Computed values

Formula; Case; Method; Remark; Result
breakdown of CC(O)CHC(C)O* into CHC(C)O* and CCO* on an Rh(211) surface carrying a preadsorbed O layer of 5.6 atoms per nm²; surface cell area 1.07 nm²; rev-vdW-DF2; "the layer rearranges into a higher form than its reference, and a lower one may exist; the search may have missed a lower arrangement of the layer"; "length of the breaking C-C bond at the TS 1.94 Å; ν_imag of the transition state (magnitude, slab frozen) 269 cm^-1; total net Bader charge of the adsorbed species in the TS geometry -0.89 e; zero-point energy correction to the forward activation energy -0.07 eV"
the reaction cyclo[CCCHCHCH]* → CCHCHCHC* on Si-terminated ZrSi2(021) (axes c < a < b); -; rev-vdW-DF2; the saddle has no imaginary mode on a rigid slab; "length of the breaking C-C bond at the TS 2.31 Å; total net Bader charge of the adsorbed species in the TS geometry -2.11 e; zero-point energy correction to the forward activation energy -0.06 eV"
CCN* → CN* + C* on Si-terminated IrSi(011) (b < a < c setting); -; rev-vdW-DF2; -; "length of the breaking C-C bond at the TS 2.06 Å; ν_imag of the transition state (magnitude, slab frozen) 307 cm^-1; total net Bader charge of the adsorbed species in the TS geometry -1.74 e; zero-point energy correction to the forward activation energy -0.05 eV"
scission of surface-bound CHCCHCHCO into surface-bound CCHCHCO and CH on Mo(110); -; rev-vdW-DF2; -; "length of the breaking C-C bond at the TS 2.11 Å; ν_imag of the transition state (magnitude, slab frozen) 349 cm^-1; total net Bader charge of the adsorbed species in the TS geometry -2.57 e; zero-point energy correction to the forward activation energy -0.07 eV"
C₂H₂_ad → 2 CH_ad on Co(0001); -; rev-vdW-DF2; -; "length of the breaking C-C bond at the TS 1.89 Å; ν_imag of the transition state (magnitude, slab frozen) 517 cm^-1; total net Bader charge of the adsorbed species in the TS geometry -0.85 e; zero-point energy correction to the forward activation energy -0.07 eV"
CHCHCCCH* dissociation into CHCHC* and CHC* on the Co/Si-terminated CoSi(100) surface; -; rev-vdW-DF2; -; "length of the breaking C-C bond at the TS 2.17 Å; ν_imag of the transition state (magnitude, slab frozen) 292 cm^-1; total net Bader charge of the adsorbed species in the TS geometry -2.60 e; zero-point energy correction to the forward activation energy -0.07 eV"
CCN* dissociation into CN* and C* on the Al-terminated Al₃Ta(110) surface; -; rev-vdW-DF2; "the saddle has no imaginary mode on a rigid slab; the barrier may be too low, as DFT didn't follow the whole path"; "length of the breaking C-C bond at the TS 2.38 Å; zero-point energy correction to the forward activation energy -0.06 eV"
CH₃CCHCCH₂* dissociation into CH₃CCH* and CH₂C* on the Al/Rh-terminated RhAl(110) surface; -; rev-vdW-DF2; the barrier may be too low, as DFT didn't follow the whole path; "length of the breaking C-C bond at the TS 2.22 Å; ν_imag of the transition state (magnitude, slab frozen) 134 cm^-1; total net Bader charge of the adsorbed species in the TS geometry -1.69 e; zero-point energy correction to the forward activation energy -0.07 eV"
ring-opening of surface-bound cyclo[CCHCHCHCHCH] into CHCHCHCHCHC* on the nitrogen/titanium-terminated (100) facet of TiN; -; rev-vdW-DF2; -; "length of the breaking C-C bond at the TS 2.35 Å; ν_imag of the transition state (magnitude, slab frozen) 294 cm^-1; total net Bader charge of the adsorbed species in the TS geometry -0.70 e; zero-point energy correction to the forward activation energy -0.11 eV"
bond scission in C₂H₅* giving CH₃* and CH₂* on C49-TiSi₂(021) terminated by Si atoms (lattice constants a < c < b); -; rev-vdW-DF2; -; "length of the breaking C-C bond at the TS 2.09 Å; ν_imag of the transition state (magnitude, slab frozen) 609 cm^-1; total net Bader charge of the adsorbed species in the TS geometry -0.96 e; zero-point energy correction to the forward activation energy -0.14 eV"
ring-opening of surface-bound cyclo[C(CC)CCHCHCH] into CCHCHCHCCC* on the aluminum/nickel-terminated (110) facet of NiAl; -; rev-vdW-DF2; -; "length of the breaking C-C bond at the TS 2.26 Å; ν_imag of the transition state (magnitude, slab frozen) 263 cm^-1; total net Bader charge of the adsorbed species in the TS geometry -2.09 e; zero-point energy correction to the forward activation energy -0.09 eV"
scission of surface-bound CH₃C(O)₂CHC(CH₃)O into surface-bound CH₃C(CH)O and CH₃C(O)O on Ir(211); -; rev-vdW-DF2; -; "length of the breaking C-C bond at the TS 2.03 Å; ν_imag of the transition state (magnitude, slab frozen) 431 cm^-1; total net Bader charge of the adsorbed species in the TS geometry -0.98 e; zero-point energy correction to the forward activation energy -0.03 eV"